When Al$_2$S$_3$ [I4$_1$md] is calculated with SevenNet-0 (machine-learned potential), the Voigt–Reuss–Hill shear modulus is 15.90 GPa, the polycrystalline Young's modulus (Hill) is 40.27 GPa, the elastic stiffness c11 is 69.73 GPa, the elastic stiffness c12 is 12.31 GPa, the elastic stiffness c13 is 12.60 GPa and the elastic stiffness c33 is 47.56 GPa.

We ran SevenNet-0+D3(BJ) (machine-learned potential) on ZrHf$_2$Se$_6$ [P$\bar{3}$1m] and found that its elastic stiffness c44 is 11.07 GPa and its Voigt-Reuss-Hill Poisson ratio ν$_{VRH}$ is 0.270.

We ran PET-OMAD-S (machine-learned potential) on V$_4$InC$_2$Sb [P$\bar{6}$m2] and found that its K$_0$ is 151 GPa.

When Fe$_4$Pt$_2$Pd$_3$ (100) [C2/m] (16.0 Å film) is calculated with HSE12s, the theoretical bandgap energy is 0.0 eV.